Relaxed structures from a DFT study of an O vacancy near the interface of amorphous SiO2 on monolayer MoS2

They can include metastable forms and reference structures, such as a clean host or a free molecule. Learned potentials proposed many of the starting structures, and made any amorphous part.

A periodic cell (H16Mo32O171S64Si82, charge +2), relaxed in HSE06+D3(BJ):
365
Lattice="12.6898 10.9897 0 -12.6898 10.9897 0 0 0 22.2049" pbc="T T T"
S -0.832 2.948 1.448
S 0.754 5.703 1.448
S 3.925 5.684 1.446
S 5.522 8.446 1.444
S 3.921 11.207 1.446
S 2.337 2.946 1.451
S -5.597 5.693 1.482
S -2.416 5.699 1.463
S -7.178 8.441 1.482
S -0.841 8.449 1.464
S 8.704 8.449 1.463
S -4.003 8.455 1.472
S 2.346 8.45 1.478
S -11.938 11.182 1.469
S -8.767 11.187 1.465
S -5.591 11.19 1.47
S -2.418 11.193 1.472
S 0.746 11.204 1.466
S 7.101 11.199 1.45
S 10.277 11.184 1.461
S -7.168 13.932 1.457
S -3.993 13.935 1.472
S -0.83 13.946 1.481
S 8.687 13.941 1.459
S 2.331 13.957 1.473
S 5.515 13.951 1.463
S -5.582 16.671 1.467
S -2.395 16.68 1.49
S 0.755 16.691 1.494
S 3.922 16.688 1.487
S -0.831 19.426 1.486
S 2.352 19.426 1.527
Mo 0.754 2.034 2.99
Mo -3.997 4.778 3.002
Mo -0.83 4.786 2.983
Mo 2.337 4.78 2.988
Mo 5.512 4.774 2.989
Mo -5.58 7.53 3.008
Mo -2.419 7.529 3.001
Mo 0.751 7.529 2.992
Mo 3.932 7.521 2.978
Mo 7.112 7.527 2.981
Mo -10.35 10.289 3.018
Mo -7.18 10.283 3.008
Mo -4.007 10.274 3.009
Mo -0.83 10.276 3.006
Mo 2.341 10.29 2.992
Mo 5.509 10.285 2.979
Mo 8.679 10.274 2.993
Mo 11.857 10.274 3.012
Mo -8.762 13.028 2.989
Mo -5.587 13.024 3.004
Mo -2.415 13.021 3.014
Mo 0.755 13.025 3.013
Mo 3.926 13.032 2.991
Mo 7.101 13.025 2.995
Mo 10.273 13.024 2.991
Mo -3.995 15.765 3.009
Mo -0.828 15.77 3.03
Mo 2.341 15.774 3.028
Mo 5.511 15.769 3.016
Mo -2.419 18.517 3.017
Mo 0.748 18.517 3.035
Mo 3.936 18.509 3.031
S -0.826 2.966 4.506
S 2.339 2.952 4.527
S -5.579 5.694 4.544
S -2.41 5.693 4.533
S 0.752 5.697 4.527
S 3.925 5.695 4.52
S -7.16 8.446 4.54
S -4 8.442 4.543
S -0.828 8.439 4.539
S 2.349 8.446 4.52
S 5.52 8.436 4.491
S 8.672 8.446 4.534
S -11.94 11.206 4.547
S -8.764 11.219 4.536
S -5.592 11.196 4.546
S -2.424 11.182 4.537
S 0.761 11.189 4.544
S 3.925 11.208 4.515
S 7.09 11.191 4.528
S 10.254 11.189 4.523
S -7.18 13.942 4.534
S -4.003 13.936 4.549
S 2.347 13.931 4.55
S 5.515 13.931 4.54
S 8.691 13.934 4.536
S -5.592 16.688 4.527
S -0.827 13.934 4.551
S -2.425 16.684 4.557
S 0.753 16.685 4.574
S 3.934 16.679 4.566
S -0.842 19.44 4.562
S 2.344 19.444 4.563
H 4.888 9.148 6.475
H -8.009 9.111 6.601
O -1.301 1.462 7.036
O 4.69 9.858 7.093
H 10.546 12.003 7.11
O -8.226 9.795 7.241
O -1.322 12.162 7.234
H -0.814 6.801 7.258
H -2.076 11.591 7.381
H -0.712 17.476 7.369
O -1.608 4.081 7.699
H -2.541 8.332 7.72
O 9.655 8.949 7.714
O -3.156 9.081 7.706
H -2.46 19.161 7.723
O 0.74 2.847 7.923
O -1.55 6.746 7.872
O -1.722 14.746 7.856
O -1.517 17.436 7.889
Si -0.887 2.671 8.005
O -5.661 9.734 7.979
O 7.183 9.719 8.064
O 0.691 13.62 8.068
Si -0.926 13.384 8.198
Si -7.181 10.048 8.432
Si 5.623 9.998 8.386
Si -1.744 5.353 8.695
Si -4.411 9.012 8.71
Si 8.438 8.977 8.764
Si -1.779 16.087 8.765
O -7.395 11.567 8.943
O -9.521 13.158 8.899
O 5.385 11.484 8.972
O 3.134 12.931 9.005
Si 1.612 2.371 9.207
O -4.755 7.501 9.168
O -3.223 5.383 9.321
O 8.055 7.495 9.27
Si 1.579 13.116 9.334
O -3.264 16.238 9.369
O -5.909 5.202 9.521
O 5.194 8.876 9.485
O 5.457 14.065 9.476
O -1.242 2.281 9.56
Si 4.609 12.716 9.642
Si -8.124 12.801 9.638
O -7.124 14.055 9.568
O -5.949 16.297 9.566
O 0.97 0.946 9.703
O -7.454 9.078 9.69
O -0.579 5.206 9.815
Si -4.595 6.066 9.848
O 0.969 11.644 9.756
O -1.192 13.008 9.782
O -0.642 15.901 9.895
Si -4.558 17.034 9.913
O -4.123 9.826 10.075
O 8.796 9.801 10.105
O 4.168 5.176 10.258
O -1.597 10.535 10.33
O 11.233 10.754 10.322
Si 5.616 15.424 10.324
Si -7.073 15.46 10.329
O 4.249 16.264 10.321
Si -0.517 1.071 10.357
O 1.385 3.473 10.4
Si -0.49 11.709 10.476
O 1.729 16.775 10.462
O 1.759 6.049 10.638
O 1.324 14.187 10.556
Si 0.655 4.865 10.777
Si 0.644 15.64 10.822
O 3.415 18.675 10.884
Si -8.311 8.936 11.024
Si 4.662 8.871 10.983
Si -3.084 10.609 10.985
Si 9.762 10.675 11.007
O -3.613 12.154 11.127
O 9.153 12.181 11.14
Si 3.154 17.121 11.114
Si 3.254 6.082 11.204
O 3.664 10.105 11.243
O 4.501 12.528 11.249
O -8.396 12.62 11.237
O 3.806 7.56 11.311
O -9.278 10.208 11.286
O -4.55 6.046 11.474
O -4.511 16.983 11.536
O -0.243 1.441 11.912
O 5.913 15.2 11.908
O -6.826 15.336 11.946
O 5.912 8.94 12.016
O -2.118 5.866 12.065
O -0.13 11.755 12.052
O -2.058 16.859 12.103
O -3.542 3.605 12.202
Si 3.892 11.389 12.203
Si -9.023 11.497 12.213
O -3.541 14.563 12.241
O -7.271 8.826 12.267
O 0.229 4.916 12.366
Si -3.553 5.214 12.419
Si -4.083 13.049 12.386
Si 8.675 13.065 12.408
O 0.262 15.894 12.396
O -3.046 9.986 12.484
O 9.858 10.057 12.513
O 7.062 13.007 12.532
O -5.726 13.08 12.478
Si -3.473 16.179 12.464
O 0.702 21.011 12.588
O 2.465 11.891 12.741
O 3.136 16.867 12.723
O 3.252 5.546 12.779
O -10.399 12.075 12.844
O -0.235 7.494 12.943
Si -11.957 11.615 12.891
O -0.152 18.544 12.897
Si -0.824 5.989 12.99
O 1.303 9.573 12.96
Si 1.042 11.2 13.006
Si -0.727 17.034 13
Si 6.09 14.158 13.115
Si -6.601 14.264 13.102
Si 6.029 9.746 13.414
O 4.897 10.904 13.384
O -7.982 11.076 13.396
Si -6.938 9.815 13.502
O -5.428 10.341 13.502
O 7.491 10.331 13.631
Si 0.709 19.726 13.568
Si -3.855 10.613 13.744
O -3.615 12.233 13.718
O 9.253 12.286 13.73
O 4.701 13.603 13.75
Si 9.056 10.667 13.791
O -8.105 13.896 13.801
O 2.217 19.159 13.767
Si 0.755 8.354 13.863
O -3.803 5.486 13.98
O -3.73 16.441 14.031
Si 2.777 17.663 14.08
Si 3.05 6.167 14.22
O 0.141 0.899 14.368
O 1.887 7.235 14.375
O -5.81 14.835 14.395
O 6.847 14.829 14.39
O -1.256 5.763 14.543
O 0.535 11.559 14.482
O -1.196 16.875 14.544
O 5.749 8.733 14.632
O -7.126 9.014 14.872
O 4.363 6.573 15.017
O 1.61 16.93 14.952
O 4.13 17.774 14.967
O 0.156 20.311 15.007
O 2.788 4.578 15.139
Si -2.776 5.908 15.144
O -3.315 9.968 15.098
O 9.597 10.009 15.15
O 2.813 14.737 15.142
O 0.118 9.034 15.189
Si 4.045 13.732 15.227
Si -8.612 14.336 15.225
Si -2.689 16.943 15.157
O -3.281 7.378 15.557
Si -12.462 10.833 15.58
O -3.262 18.394 15.573
Si 0.31 10.568 15.724
Si 5.041 7.867 15.759
Si -7.872 7.955 15.824
O 3.504 12.312 15.769
Si 6.713 14.581 15.981
Si -5.86 14.722 16.005
Si 1.846 15.701 15.985
Si -3.425 8.832 16.231
O -10.974 11.093 16.212
O -9.737 13.516 16.219
Si 9.353 8.86 16.257
O 5.143 14.321 16.268
O -7.499 14.736 16.27
O -2.805 4.909 16.407
O 7.537 13.251 16.439
O -2.654 15.936 16.419
O 3.902 8.735 16.507
O -0.919 11.172 16.526
O -5.234 13.337 16.548
O 0.561 14.833 16.493
Si 2.042 4.011 16.558
O -9.006 8.803 16.622
O 1.631 10.625 16.642
O 11.876 11.258 16.701
O 0.543 3.543 16.761
O -5.198 15.933 16.815
O -5.376 4.823 16.851
O -6.801 7.415 16.922
O 6.088 7.353 16.88
O -4.825 9.092 17.011
O 7.932 9.147 17.012
Si 2.683 11.782 17.05
O -2.178 8.914 17.229
Si -10.177 12.037 17.187
O 2.563 16.273 17.322
O -2.125 19.876 17.301
Si -3.916 4.817 17.587
O 9.513 11.973 17.599
O -3.061 12.126 17.565
Si -3.75 15.858 17.597
O -8.913 11.264 17.736
O 2.581 4.881 17.759
O 1.932 12.991 17.806
Si 6.796 8.406 17.919
Si -6.017 8.453 17.915
Si -1.515 11.805 17.877
Si -4.337 13.037 17.89
Si 8.281 12.986 17.86
Si 0.654 14.007 17.909
Si 3.955 9.405 17.999
Si -8.775 9.622 17.993
O 3.716 11.004 18.019
Si 11.035 11.721 17.998
O -0.674 13.147 18.245
O 1.645 1.817 18.291
Si 0.38 2.869 18.307
O -3.796 3.413 18.377
O -7.223 9.437 18.441
O -3.747 14.465 18.399
O -0.996 2.133 18.523
O 5.522 9.271 18.474
O -3.637 6.053 18.556
O -3.461 17.061 18.585
O -0.018 8.506 18.651
Si -1.55 9.057 18.703
O 0.053 19.542 18.681
O 2.781 8.68 18.842
H 6.645 11.742 18.801
Si -1.492 19.999 18.778
O -5.351 12.36 18.937
Si 2.197 16.23 18.911
O -9.973 9.17 18.973
O -1.473 10.658 19.035
O 7.279 12.433 18.993
O 1.001 15.11 19.05
O 11.168 10.599 19.146
O -5.283 7.89 19.234
O 7.538 7.854 19.231
O 0.705 4.042 19.348
Si 1.973 5.08 19.317
O 1.764 17.703 19.375
O 1.463 6.564 19.51
Si 1.353 8.189 19.464
Si 1.434 19.271 19.5
Si -3.854 7.222 19.655
O -2.573 8.235 19.661
Si -3.745 18.175 19.715
H -5.043 12.035 19.782
H 3.806 14.952 19.801
O 3.472 15.848 19.82
O -2.462 19.167 19.768
O 3.175 4.635 20.266
O 1.113 8.847 20.901
O 1.082 19.736 20.99
O -3.936 6.639 21.142
H 3.24 4.9 21.188
O -3.899 17.551 21.175
H -4.735 6.208 21.454
H -4.732 17.189 21.487
H 1.753 8.756 21.616
H 1.717 19.627 21.707

A periodic cell (H16Mo32O171S64Si82, charge +1, net moment 1 μB), relaxed in HSE06+D3(BJ):
365
Lattice="12.6898 10.9897 0 -12.6898 10.9897 0 0 0 22.2049" pbc="T T T"
S 3.972 11.093 1.449
S -0.781 2.843 1.472
S 2.385 2.843 1.475
S -5.538 5.587 1.482
S -2.361 5.588 1.48
S 0.802 5.592 1.473
S 3.971 5.579 1.469
S -7.125 8.338 1.485
S -3.95 8.347 1.484
S -0.792 8.334 1.478
S 2.395 8.336 1.493
S 5.566 8.336 1.458
S 8.744 8.345 1.467
S -11.888 11.086 1.481
S -8.718 11.085 1.479
S -5.545 11.084 1.479
S -2.371 11.079 1.473
S 0.795 11.087 1.464
S 7.152 11.089 1.46
S 10.325 11.082 1.47
S -7.126 13.827 1.473
S -3.953 13.825 1.472
S -0.785 13.834 1.467
S 2.384 13.846 1.462
S 5.571 13.841 1.462
S 8.742 13.832 1.47
S -5.543 16.566 1.475
S -2.36 16.577 1.474
S 0.805 16.586 1.477
S 3.977 16.581 1.48
S -0.785 19.324 1.481
S 2.402 19.323 1.518
Mo 0.802 1.928 3.013
Mo -3.948 4.669 3.013
Mo -0.781 4.676 3.011
Mo 2.386 4.673 3.013
Mo -5.532 7.422 3.013
Mo -2.371 7.42 3.017
Mo 0.799 7.421 3.012
Mo 3.981 7.415 2.999
Mo 7.158 7.42 2.991
Mo -10.301 10.18 3.025
Mo -7.131 10.174 3.019
Mo -3.959 10.167 3.016
Mo -0.783 10.168 3.01
Mo 2.389 10.183 2.998
Mo 5.559 10.178 2.989
Mo 8.731 10.167 3.003
Mo -8.715 12.92 3.009
Mo -5.54 12.916 3.013
Mo -2.367 12.913 3.009
Mo 0.804 12.918 3.001
Mo 3.976 12.925 2.986
Mo 7.151 12.917 3.002
Mo 10.322 12.914 3.01
Mo -7.13 15.658 3.007
Mo -3.949 15.658 3.006
Mo -0.782 15.665 3.008
Mo 2.39 15.666 3.014
Mo 5.562 15.661 3.012
Mo -2.372 18.409 3.01
Mo 0.797 18.408 3.023
Mo 3.985 18.402 3.026
Mo -0.785 21.157 3.015
S -0.782 2.849 4.537
S -5.535 5.585 4.548
S 3.978 5.59 4.543
S -7.115 8.334 4.547
S 2.397 8.346 4.537
S 5.573 8.334 4.51
S 8.728 8.335 4.54
S -2.374 11.079 4.538
S 0.807 11.091 4.543
S 3.972 11.109 4.516
S 7.141 11.084 4.537
S 10.309 11.077 4.537
S -7.128 13.833 4.55
S -3.949 13.83 4.549
S -0.776 13.837 4.531
S 2.394 13.827 4.539
S 5.561 13.825 4.539
S 8.737 13.825 4.548
S -5.537 16.58 4.537
S -2.371 16.575 4.545
S 2.389 2.843 4.551
S -2.368 5.585 4.55
S 0.801 5.592 4.553
S -3.956 8.335 4.553
S -0.782 8.338 4.552
S -11.893 11.091 4.558
S -8.716 11.102 4.551
S -5.542 11.089 4.554
S 0.799 16.574 4.556
S 3.979 16.568 4.557
S -0.792 19.325 4.555
S 2.39 19.328 4.558
H 4.857 9.05 6.538
H -7.898 8.89 6.769
O 4.668 9.814 7.089
O -1.355 12.288 7.112
O -1.66 1.498 7.151
H -0.819 6.806 7.305
O -8.176 9.612 7.338
H -0.769 17.641 7.333
H -2.008 11.639 7.375
H 10.856 11.596 7.458
H -2.566 8.282 7.666
O -3.144 9.061 7.655
O 9.669 9.077 7.734
O -1.681 14.878 7.723
H -2.49 19.258 7.699
O -1.706 4.045 7.754
O -1.638 6.717 7.797
O -1.596 17.562 7.813
O 0.606 2.757 7.949
O -5.596 9.852 7.968
O 0.707 13.702 7.969
Si -1.024 2.627 8.101
O 7.156 9.765 8.055
Si -0.917 13.498 8.077
Si 5.593 10.021 8.385
Si -7.12 10.151 8.429
Si -1.828 5.362 8.688
Si -4.376 9.065 8.691
O -7.444 11.713 8.671
Si -1.82 16.189 8.67
Si 8.424 9.054 8.762
O 5.332 11.526 8.906
O -9.611 13.211 8.88
O 3.149 13.049 8.957
Si 1.529 2.393 9.239
O -4.803 7.575 9.157
O 8.071 7.551 9.222
O -3.321 16.267 9.25
O -3.317 5.426 9.295
Si 1.591 13.252 9.264
O -6.027 5.326 9.524
O 5.179 8.941 9.517
Si -8.164 12.86 9.531
O -7.206 14.146 9.535
O 5.526 14.068 9.488
O -6.024 16.38 9.535
Si 4.605 12.76 9.619
O -1.235 13.132 9.643
O -1.289 2.285 9.683
O 0.931 0.977 9.825
O -0.646 5.276 9.787
Si -4.67 6.134 9.841
O -7.257 9.395 9.845
O 0.965 11.813 9.755
O -0.669 16.045 9.795
Si -4.601 17.072 9.844
O -4.002 9.853 10.044
O 8.765 9.886 10.1
Si 5.566 15.444 10.323
O 4.106 16.115 10.303
O 1.292 3.536 10.381
O 4.117 5.204 10.383
O -1.504 10.644 10.356
Si -0.508 11.916 10.442
O 1.33 14.371 10.43
Si -7.113 15.523 10.361
O 1.683 16.976 10.404
Si -0.537 1.116 10.522
O 11.212 10.793 10.482
O 1.717 6.105 10.586
O 3.68 18.638 10.646
Si 0.62 15.799 10.724
Si 0.599 4.951 10.753
Si 4.585 8.925 10.998
Si -8.209 8.959 11.046
Si -3.006 10.659 10.981
Si 3.152 17.183 11.024
Si 9.695 10.731 11.068
O -3.532 12.197 11.094
O -8.359 12.495 11.095
O 3.57 10.159 11.227
O 9.127 12.253 11.178
O 4.471 12.552 11.219
Si 3.17 6.134 11.288
O 3.738 7.614 11.275
O -9.303 10.103 11.372
O -4.613 6.095 11.462
O -4.508 17.009 11.458
O 5.873 15.285 11.913
O -6.739 15.373 11.937
O -2.179 5.972 12.049
O 5.82 9.021 12.048
O -0.214 12.187 12.009
O -2.071 16.932 12.023
O -0.236 1.5 12.071
Si 3.797 11.447 12.179
Si -8.985 11.476 12.164
O -3.466 14.603 12.192
O -3.573 3.683 12.252
O 0.154 5.03 12.325
O -7.255 8.75 12.349
Si -4.039 13.096 12.341
O 0.247 15.978 12.308
Si -3.596 5.304 12.424
O -5.662 13.117 12.371
Si 8.634 13.142 12.437
Si -3.472 16.22 12.395
O -3.01 10.024 12.476
O 7.018 13.088 12.511
O 9.676 10.09 12.562
O 3.103 17.042 12.646
O 0.712 21.082 12.608
O 0.971 9.877 12.741
O 2.395 12.05 12.682
O 3.058 5.676 12.848
O -10.33 12.113 12.784
O -0.148 18.602 12.793
O -0.328 7.63 12.92
Si 0.909 11.493 12.939
Si -0.75 17.106 12.923
Si -0.87 6.112 12.967
Si -11.869 11.671 12.978
Si 6.065 14.237 13.116
Si -6.541 14.271 13.091
O -7.916 11.076 13.326
O 4.744 10.954 13.402
Si -6.915 9.814 13.525
Si 5.873 9.788 13.471
O -5.391 10.297 13.539
Si 0.634 19.781 13.552
Si 0.658 8.625 13.713
O 7.319 10.419 13.726
Si -3.826 10.652 13.734
O -3.599 12.266 13.68
O -7.962 13.819 13.725
Si 8.892 10.726 13.841
O 9.151 12.339 13.769
O 4.688 13.671 13.759
O 2.146 19.242 13.855
O -3.863 5.624 13.976
O -3.735 16.511 13.951
Si 2.751 17.747 14.048
O 1.971 7.759 14.095
Si 2.714 6.333 14.287
O 0.48 11.826 14.449
O -5.664 14.774 14.367
O 6.837 14.906 14.383
O 0.397 0.884 14.519
O -1.304 5.854 14.51
O -1.21 16.961 14.471
O 5.575 8.744 14.652
O -7.19 9.095 14.942
O 1.608 16.95 14.892
O 4.135 17.8 14.915
O -0.094 20.307 14.929
Si -2.798 5.981 15.132
O 4.093 6.604 15.097
O 0.036 9.294 15.069
O -3.271 10.035 15.1
O 2.743 14.712 15.118
Si -2.71 17.006 15.087
O 1.788 5.325 15.17
O 9.444 10.072 15.194
Si 4.04 13.792 15.238
Si -8.333 13.462 15.289
O -3.3 18.448 15.507
O 2.876 3 15.638
O -3.27 7.441 15.622
Si 0.081 21.759 15.641
Si 0.26 10.792 15.662
Si -7.834 7.918 15.819
Si 4.84 7.861 15.771
O 3.6 12.367 15.845
Si 1.836 15.74 15.942
Si -5.77 14.589 15.972
Si 6.683 14.696 15.979
Si -3.368 8.916 16.246
O 5.1 14.497 16.248
Si 1.99 4.175 16.29
Si 9.254 8.874 16.251
O -7.329 14.297 16.274
O -2.837 4.931 16.358
O -2.663 16.009 16.353
O -0.94 11.385 16.529
O -4.894 13.317 16.497
O 7.46 13.352 16.471
O 0.553 14.931 16.541
O 3.784 8.815 16.551
O -11.306 10.612 16.599
O 1.579 10.813 16.589
O 11.615 11.34 16.581
O 0.665 3.374 16.823
O -5.387 4.931 16.844
O -8.99 8.616 16.752
O -5.217 15.875 16.795
O -6.714 7.427 16.893
O 5.928 7.363 16.88
O 7.848 9.094 17.041
O -4.778 9.163 17.036
Si 2.69 11.869 17.081
O -2.12 9.035 17.236
O 2.618 16.358 17.23
O -2.207 19.892 17.287
Si -3.761 15.916 17.534
O 2.634 4.84 17.625
Si -3.914 4.888 17.563
O -8.96 11.209 17.655
O 9.38 12.049 17.695
O 2.015 13.14 17.826
Si -5.935 8.449 17.907
Si 6.668 8.381 17.914
Si -8.654 9.637 17.924
Si -10.566 11.151 17.88
O -2.968 12.131 17.912
Si 8.176 13.094 17.909
Si 3.88 9.433 18.048
Si 10.938 11.83 17.966
Si -1.392 11.87 17.994
Si -4.217 13.127 17.961
Si 0.72 14.123 17.961
O 3.612 11.03 18.102
Si 0.48 2.747 18.31
O -3.866 3.512 18.404
O -0.558 13.225 18.373
O -3.626 14.576 18.417
O -1.015 2.188 18.486
O -3.566 6.125 18.512
O 5.456 9.314 18.489
O -7.178 9.406 18.485
O -3.5 17.184 18.467
O 1.464 1.418 18.563
O 0.014 8.38 18.63
Si -1.447 9.072 18.697
O -10.253 9.605 18.77
Si 2.288 16.397 18.816
O -0.103 19.57 18.769
Si -1.655 20.075 18.778
O 2.767 8.674 18.936
H 6.573 11.836 18.878
O -5.362 12.574 18.956
O 7.132 12.599 19.032
O -1.203 10.65 19.059
O 11.107 10.672 19.095
O 1.098 15.291 19.05
Si 2.131 4.977 19.167
O 7.383 7.808 19.244
O -5.233 7.895 19.24
O 1.921 17.944 19.181
O 0.934 3.864 19.372
O 1.527 6.433 19.458
Si 1.363 8.039 19.474
Si 1.326 19.393 19.457
Si -3.774 7.26 19.641
O -2.528 8.306 19.65
O 3.572 16.103 19.741
Si -3.859 18.194 19.667
H 3.919 15.212 19.782
O -2.639 19.274 19.774
H -5.142 12.388 19.868
O 3.397 4.653 20.109
O 1.045 8.617 20.939
H 3.375 4.884 21.039
O 1.21 19.84 20.974
O -3.841 6.651 21.121
O -3.939 17.485 21.1
H -4.609 6.152 21.404
H -4.754 17.077 21.4
H 1.714 8.57 21.63
H 1.808 19.572 21.686
